Calculated properties

Ba2Au6Sn3 intermetallic [P-62m]
functional: r2SCAN
remark: elastically unstable
C11: 90.1 GPa
C12: 65.7 GPa
C13: 33.0 GPa
C33: 54.1 GPa
C44: -19.7 GPa

AgGaSn3 intermetallic [C2/m]
functional: r2SCAN
C11: 66.9 GPa
C12: 44.3 GPa
C13: 48.7 GPa
C22: 69.7 GPa
C23: 34.7 GPa
C33: 58.7 GPa

Pt3In2Sn2 [C2/m]
functional: r2SCAN
C46: 7.2 GPa

NaMg4V3O12 (sodium magnesium vanadium oxide) [I-42d]
functional: r2SCAN
C11: 210 GPa
C12: 93.9 GPa
C13: 80.8 GPa
C33: 149 GPa
C44: 61.5 GPa
C66: 65.2 GPa

Sr3RhN3 [P63/m]
functional: r2SCAN
C11: 115 GPa
C12: 44.5 GPa
C13: 43.7 GPa
C33: 152 GPa
C44: 37.3 GPa

HoRuB4 (holmium ruthenium boride) [Pbam]
functional: r2SCAN
C44: 178 GPa
C55: 186 GPa
C66: 229 GPa

ZrPtAuZn intermetallic [F-43m]
functional: r2SCAN
C11: 177 GPa
C12: 155 GPa
C44: -0.9 GPa

LaCuSe2 [P21/c]
functional: r2SCAN
C44: 37.3 GPa
C55: 29.1 GPa
C66: 42.1 GPa
C15: 3.5 GPa
C25: -2.9 GPa
C35: -1.9 GPa